Calculated properties

## orthorhombic LuFeO3 in Pnma, (100) surface, 11.0 Å film
r2SCAN+rVV10 results
max. atomic spin moment m_s: 4.053 μ_B

## Cd2SeTe in Pmm2, no. 25, V_Cd[0] (site 1 of 6), 24-atom cell
PBEsol results
max. atomic spin moment m_s: 0.046 μ_B

## CaGe2O5 in P-1, Re substituting for Ge (site 1 of 3), 1 in 8
r2SCAN results
remark: doubtful: two programs disagree under PBEsol
max. atomic spin moment m_s: 1.673 μ_B

## TiVO4 in Pmma, no. 51, (110) face, 5.3 Å film
HISS results
max. atomic spin moment m_s: 1.490 μ_B

## V2TiO5 in Cmcm, no. 63, (001) face, 4.9 Å film
r2SCAN+D3(BJ)-ATM results
remark: doubtful: the result may have an error that comes from the set-up or the analysis
max. atomic spin moment m_s: 1.431 μ_B

## Fe2Nb2O7 in C2/m, no. 12, (010) face, 8.1 Å film
r2SCAN+rVV10 results
max. atomic spin moment m_s: 3.473 μ_B

## HfWTi2O8, (100)-oriented film, about 10 Å thick ({100} on the underlying tetragonal axes)
HSE06 results
max. atomic spin moment m_s: 0.729 μ_B

## ZrVAt6 in P-31m, no. 162, Zr_At[0], 24-atom cell
HSE06+D3(BJ) results
max. atomic spin moment m_s: 2.673 μ_B

## MoO2 in Fm-3m, no. 225
PBEsol results
max. atomic spin moment m_s: 1.401 μ_B

## Ga2MnWO8 in Cmmm, no. 65, (100) face, 9.5 Å film
HSEsol results
max. atomic spin moment m_s: 3.538 μ_B

## Li2MnSnSe4 in I-4, no. 82
r2SCAN+rVV10 results
max. atomic spin moment m_s: 4.413 μ_B

## CsScMnBr6 in P312, no. 149, (11-20) face, 13.6 Å film
r2SCAN results
max. atomic spin moment m_s: 4.611 μ_B